As2BaIn2 (10-1) (P2/m, #10), In termination above In and In, from the bulk band edges
functional: hybrid DFT (HSE06)
ionisation energy: 4.45 eV

Te9V2 (010) (C2/c, #15), 3 Te termination above 2 Te, from the bulk band edges
functional: hybrid DFT (HSE06)
ionisation energy: 5.03 eV

CuSi2P3 (Cc), (010) surface, ending in CuSiP2 over Si2P2, from the bulk band edges
functional: hybrid DFT (HSE06)
ionisation energy: 5.20 eV

CaFe2O4-type O4Sc2Sr (100), Sr termination above O, from the bulk band edges
functional: hybrid DFT (HSE06)
ionisation energy: 4.91 eV

ClCo2H3O3 (110) (C2/m, #12), a half-occupied layer of Co termination above H, from the bulk band edges
functional: r²SCAN+U
ionisation energy: 6.45 eV

double perovskite CrNbO6Sr2 (100), CrNbO4 termination above Sr2O2, from the bulk band edges
functional: r²SCAN+U
ionisation energy: 5.10 eV

MnO6Pt3 (100) (Cmmm, #65), a half-occupied layer of O termination above a half-occupied layer of Pt, a half-occupied layer of O and MnPtO2, from the bulk band edges
functional: DFT (r2SCAN)
ionisation energy: 5.89 eV

GaO (010) (Imm2, #44), a half-occupied layer of O termination above Ga, from the bulk band edges
functional: DFT (r2SCAN)
ionisation energy: 7.11 eV

delafossite AgAlO2 (01-15) (R-3m, #166), a half-occupied layer of Ag termination above O, from the bulk band edges
functional: hybrid DFT (HSE06)
ionisation energy: 5.16 eV

AlO8TiW2 (100) (P-1, #2), 3 O termination above O, from the bulk band edges
functional: r²SCAN+U
ionisation energy: 5.49 eV

BFMg2O3 (110) (Pnma, #62), a half-occupied layer of O termination above B, from the bulk band edges
functional: hybrid DFT (HSE06)
ionisation energy: 7.29 eV

B2C2Ca (103) (I4/mcm, #140), BC termination above Ca, from the bulk band edges
functional: hybrid DFT (HSE06)
ionisation energy: 4.01 eV

InN4PZn2 (120) (Pmn21, #31), Zn termination above N, In (out of InN), N (out of InN) and ZnPN2, from the bulk band edges
functional: DFT (r2SCAN)
ionisation energy: 5.10 eV

Al2GeO5 (110) (Cmcm, #63), 2 O termination above O, from the bulk band edges
functional: DFT (r2SCAN)
ionisation energy: 7.59 eV

Ca6FeN5 (10-12) (P63/mcm, #193), Ca termination above N, Ca, N, Ca and Fe, from the bulk band edges
functional: hybrid DFT (HSE06)
ionisation energy: 2.42 eV

B36CSc2Si9 (110) (Cm, #8), SiB2 termination above 2 B, from the bulk band edges
functional: DFT (r2SCAN)
ionisation energy: 5.41 eV

AsBiCa2O6 (010) (Cmc21, #36), 2 O termination above OAs, from the bulk band edges
functional: DFT (r2SCAN)
ionisation energy: 7.06 eV

FeK2NaO3 (101) (Cmme, #67), KFe termination above 2 O, from the bulk band edges
functional: hybrid DFT (HSE06)
ionisation energy: 4.20 eV

Pr3NbO7 (Cmcm), (001) surface, ending in 2 O over PrNb, from the bulk band edges
functional: hybrid DFT (HSE06)
remark: 4f levels left out
ionisation energy: 6.73 eV

Ba2InIrO6 (100) (C2/m, #12), BaO (out of Ba2InIrO) termination above 2 O, BaInIr (out of Ba2InIrO) and O, from the bulk band edges
functional: DFT (r2SCAN)
ionisation energy: 3.08 eV

γ-CuMoO4 (01-1), 3 O termination above 3 Mo, from the bulk band edges
functional: hybrid DFT (HSE06)
ionisation energy: 8.75 eV

BiO4Y (111) (P2/c, #13), a half-occupied layer of O termination above O, a half-occupied layer of O and O, from the bulk band edges
functional: hybrid DFT (HSE06)
ionisation energy: 8.00 eV

Ga2Ge2O7 (110) (C2/m, #12), 2 O termination above Ga, from the bulk band edges
functional: hybrid DFT (HSE06)
ionisation energy: 9.43 eV

Cu2In2SSe3 (001) (C2, #5), Se termination above In, from the bulk band edges
functional: hybrid DFT (HSE06)
ionisation energy: 5.67 eV